DFT results

Task: estimate the HSE06 (partly with r²SCAN force constants) + T-matrix result for Ge on the C site in 3C-silicon carbide (F-43m, No. 216) (charge +2, 2 unpaired electrons) (remark: not checked against measurements; the defect's scattering is probably a little low; a weak resonance can come from the cell's size; leaves out scattering by the defect's spin or reorientation; rough, as its electronic state depends on the k-points).
Answer: ν$_{res}$ for phonon scattering 4.5 THz

Task: estimate the r²SCAN + T-matrix result for a Co interstitial in cubic diamond (carbon) (charge -1) (remark: not checked against measurements).
Answer: ν$_{res}$ for phonon scattering 6.0 THz

Task: estimate the PBEsol (partly with r²SCAN force constants) + T-matrix result for Ir on Si's site in diamond cubic Si (Fd-3m) (neutral, 1 unpaired electron) (remark: not checked against measurements; leaves out scattering by the defect's spin or reorientation; rough, as its electronic state depends on the k-points).
Answer: ν$_{res}$ for phonon scattering 1.8 THz

Task: estimate the PBEsol (partly with r²SCAN force constants) + T-matrix result for Bi on the As site in cubic gallium(III) arsenide (neutral) (remark: not checked against measurements).
Answer: ν$_{res}$ for phonon scattering 1.4 THz